Computed values

compound & space group & system & theory & remark & ²⁹Si Fermi contact term [MHz] & axial component b of the ²⁹Si hyperfine tensor (A∥ = a + 2b) [MHz] \\
\hline
α-quartz SiO2 & P3221 & C on Si's site next to a vacancy of O, charge -1, spin 1/2, about C1 symmetry, nucleus: Si with 4 O at 1.60 to 1.64 Å, 2.78 Å from the atom with the most spin & r2SCAN on HSE06 geometries & the isotropic part lacks core polarization & -60.7 & -3.61 \\